Calculations on cubic Y<sub>4</sub>NO<sub>3</sub> [Pm-3m] with AM05 yield a formation enthalpy of -2.77 eV/atom. With DFT-PBEsol, we obtain for hexagonal CdCsP [P6<sub>3</sub>/mmc] an elastic stiffness c13 of 9.75 GPa, an elastic stiffness c33 of 43.23 GPa, an elastic stiffness c44 of 13.51 GPa, a Voigt-Reuss-Hill Poisson ratio ν<sub>VRH</sub> of 0.241, a speed of sound (longitudinal, polycrystalline) of 3.473 km s⁻¹ and an aggregate shear-wave velocity V<sub>S</sub> of 2.028 km s⁻¹. With DFT-HSE06, we obtain for hexagonal GaPt<sub>2</sub>Ag<sub>4</sub>Si [P-6m2] a theoretical E<sub>g</sub> of 0.00 eV. With DFT-PBEsol, we obtain for KIrTe2 [P63/mmc] a bulk modulus K of 47 GPa. With DFT-r2SCAN, we obtain for rhombohedral ZnBeTe<sub>2</sub> [R3m] (biaxially strained by -1.2% in the (0001) plane) a lattice parameter a of 4.116 Å, a lattice constant c of 20.58 Å, a mass per unit volume of 5.439 g/cc, a mean nearest-neighbour (NN) spacing of 2.493 Å, a d<sub>min</sub>(Te–first shell) of 2.444 Å and a maximum distance from Te to its first-shell neighbors of 2.628 Å. Calculations on orthorhombic SnSiO<sub>4</sub> [Cmmm] (pressure: 10 GPa) with DFT-r2SCAN yield a mean atomic volume of 9.5 Å3/atom. Calculations on orthorhombic AuMgSrSiGe [C222<sub>1</sub>] with DFT-r2SCAN yield a theoretical E<sub>g</sub> of 0.00 eV. Calculations on A15 V<sub>3</sub>As [Pm-3n] with DFT-PBEsol yield a lowest optical phonon frequency at Γ (imaginary shown as negative) of 159.2 cm-1. Calculations on trigonal GaTaHfC [P-3m1] with MACE-MPA-0 (machine-learned potential) yield a lowest optical phonon frequency at Γ (imaginary shown as negative) of 54.20 cm-1. With DFT-r2SCAN, we obtain for orthorhombic CoIrRuNb [Pmmm] (pressure: 1.5 GPa) a mean atomic volume of 13.7 Å3/atom. Calculations on tetragonal ZnMgBa<sub>2</sub>Ge<sub>2</sub> [P-4m2] with DFT (LDA) yield a mean atomic volume of 25.5 Å3/atom. With DFT-r2SCAN, we obtain for triclinic CsFrBr<sub>2</sub>Cl<sub>2</sub> [P-1] a direction-averaged optical dielectric constant of 3.056 and a directionally averaged long-wavelength refractive index of 1.748.